Simulation summary

Formula & Space group & Case & Theory & Result \\
\hline
HfNbCS & P-6m2 & - & DFT (PBEsol) & density of states within about 0.2 eV of the Fermi level 0.332 states/eV per atom; shear modulus (Hill average) 129.1 GPa; Young's modulus (Hill average) 319.8 GPa; elastic constant C11 348.4 GPa; elastic constant C12 101.8 GPa; elastic constant C13 145.4 GPa \\
CSc3Sn & Pm-3m & - & DFT-LDA & density of states within about 0.2 eV of the Fermi level 0.507 states/eV per atom \\
ordered Ta0.5Nb0.5As0.5P0.5 & Pmm2 & biaxially strained by -2% in the (001) plane & DFT (PBEsol) & density of states within about 0.2 eV of the Fermi level 0.127 states/eV per atom; energy relative to the unstrained cell 15.79 meV/atom; mean in-plane stress, positive in tension -7.645 GPa \\
InPt5 & P-62m & - & DFT (r2SCAN) & density of states within about 0.2 eV of the Fermi level 1.027 states/eV per atom \\
L12 Ag3Mg & Pm-3m & - & hybrid DFT (HSE06) & density of states within about 0.2 eV of the Fermi level 0.289 states/eV per atom \\
BiGeY & Cmcm & - & HSEsol & density of states within about 0.2 eV of the Fermi level 0.318 states/eV per atom \\
Au2NbV & P4/mmm & biaxially strained by -1.5% in the (110) plane & HSE03 & density of states within about 0.2 eV of the Fermi level 0.680 states/eV per atom; mean Fermi velocity 4.113 10⁵ m/s; energy relative to the unstrained cell 2.915 meV/atom; mean in-plane stress, positive in tension -3.524 GPa \\
Sc2S & I4/mmm & - & rMS-RPBEl & density of states within about 0.2 eV of the Fermi level 0.723 states/eV per atom \\
NbTi3 & Cmcm & - & hybrid DFT (HSE06) & density of states within about 0.2 eV of the Fermi level 0.727 states/eV per atom \\
TaNbN2 & Pmc21 & - & DFT (PBEsol) & density of states within about 0.2 eV of the Fermi level 0.289 states/eV per atom; shear modulus (Hill average) 67.07 GPa; Young's modulus (Hill average) 182.8 GPa; Poisson's ratio (Hill average) 0.362; longitudinal speed of sound in a polycrystal 5.599 km/s; transverse speed of sound in a polycrystal 2.601 km/s \\
Hf3MoN4 & Pmm2 & - & HSE03+SOC & density of states within about 0.2 eV of the Fermi level 0.305 states/eV per atom \\
Ba2CaNbO6 & C2/m & - & HISS & density of states within about 0.2 eV of the Fermi level 0.611 states/eV per atom \\